Q: What does r2SCAN+rVV10 and r2SCAN give for Cs4SnO4 in No. 14?
A: The strongest infrared line is 583 cm-1, the strongest infrared line's intensity is 559 km/mol, the total infrared intensity is 3572 km/mol and the highest polar longitudinal frequency is 644 cm-1.

Q: What does r2SCAN+U and HSE06 give for Sr6Mn5O15 in No. 155?
A: The strongest infrared line is 332 cm-1, the strongest infrared line's intensity is 3005 km/mol, the total infrared intensity is 19134 km/mol and the highest polar longitudinal frequency is 726 cm-1.